First-principles data

HSE12s run on YZn4Ga2 (Cmmm, #65), at 5 GPa finished: density of states within about 0.2 eV of the Fermi level = 0.257 states/eV per atom
LAK run on Ga2B2P3Sb (R3m, #160) (remark: doubtful: it includes the strain energy of another functional's geometry) finished: energy of formation = -0.2 eV/atom
PET-OMat-S (machine-learned potential) run on RhCo7 (P-6m2, #187) (remark: without LO-TO splitting) finished: top optical phonon = 272 cm-1
MACE-MPA-0 (machine-learned potential) run on Mn6NiBi2 (P-62m, #189), -2% biaxial strain in the (10-10) plane finished: volume = 17 Å³/atom
PET-OMat-S (machine-learned potential) run on Ti8V (I4/mmm, #139) finished: energy of formation = 0.1 eV/atom
mBJ run on palmierite-type Ba3Nb2O8, at 3 GPa finished: theoretical smallest direct gap = 5.845 eV
DFT (PBEsol) run on PbMg2As2O8 (R-3, #148), on the lattice of BaMg2As2O8 finished: theoretical band gap = 3.3 eV
MACE-MPA-0 (machine-learned potential) run on NiCuAl2 (Imm2, #44) finished: volume = 13 Å³/atom